Formula  Symmetry  Functional  Result
VWS2Se2  P-6m2, No. 187  PBE+D3(BJ)  average DOS within approximately ±0.2 eV of the Fermi level 0.421 states/eV per atom; DOS spin polarization near EF -44.01 %; largest atomic spin magnetic moment 0.644 μB
SnGeSi2O8  Cmm2, No. 35  PBEsol+D3  calculated lowest direct bandgap 2.401 eV